Calculated properties

[PET-MAD corrected by r²SCAN, by classical dynamics] Na2SrAgH5 [I4/mcm], element: H, temperature: 600, vacancies: 2: log₁₀ D_tr of H (or upper bound) at 600 K for a vacancy fraction of 2% on its sublattice (classical MD, DFT-corrected potential) = -5.98 cm²/s, log₁₀ of the 600 K H ionic conductivity σ (H vacancy fraction 2%, may be an upper limit) = -0.22 log₁₀ of S/cm, E_a for H diffusion (2% H-site vacancies, DFT-corrected MLIP-MD) = 0.26 eV
[our DFT code (LDA)] ⅔ H + ⅓ I on Si(111) at +0.8% strain (remark: counted from the hydrogen-terminated face): surface stress change Δτ = 0.147 N/m
[r²SCAN+rVV10] Ga2SnS5 [Imm2], (010) slab: semilocal ionisation potential IP = E_vac − E_V = 5.75 eV, electron affinity (semilocal DFT) = 3.98 eV
[DFT-PBE] RePt2 [I4/mmm], (103) slab: surface formation energy = 1.9 J/m2
[Quantum ESPRESSO (PBE, equivalent core)] Br–Si–Si–Br surface dimer under +1.5% strain: Si 2p XPS shift of the right-hand atom = 0.54 eV
[r²SCAN+rVV10] wolframite-type InTaO4: formation enthalpy = -2.7 eV per atom
[VASP (PBEsol with hybrid band edges)] InAs (dopant: Zn, doping density: 10^16.6/cm³, growth: 700 °C at anion share 0.5): log10 of the hole concentration in cm⁻³ = 16.54, log₁₀ of the solubility C_sol in cm⁻³ = 20.78, μ − μ_sat = -0.821 eV
[r²SCAN+rVV10] MoS3 [P21/m], NM calculation: atomic volume = 20 A^3/atom
[PySCF (B3LYP, small basis)] GeHMeCl2, 200 °C: transition-structure energy on the oxide substrate = 0.61 eV, reaction energy on the oxide surface = 0.27 eV, log₁₀ of the selectivity S for oxide = -4.79, log10 of the saturation exposure for the hole, in Pa·s = 3.84
[DFT-HSE06] BiMg2VO6 [Cmcm]: computed direct band gap = 4.69 eV
[r²SCAN+rVV10] WTc2Ge [Fm-3m], (331) slab: surface formation energy = 3.0 J/m2
[DFT-r2SCAN] Dy4Te3S4 [C2/m]: atomic volume = 28 A^3/atom
[r²SCAN+rVV10] Ca3Mg5Cu2P6 [P3m1]: atomic volume = 19 A^3/atom
[DFT-PBE] CaAu [Cmcm], (010) slab: surface formation energy = 0.6 J/m2
[HSE (33% exact exchange) with PBEsol spin-orbit shift] GaSb, doped with 10^18.4 cm⁻³ Be, grown at 450 °C with anion share 0.55: acceptor energy level = 0.0107 eV
[DFT-r2SCAN] CaGa4 [C2/m]: density ρ = 5.34 g cm⁻³, energy relative to competing phases = -27 meV/atom, cohesive energy of the solid = 3.11 eV per atom, electronic density of states at the Fermi level N(E_F) = 0.15 per eV per atom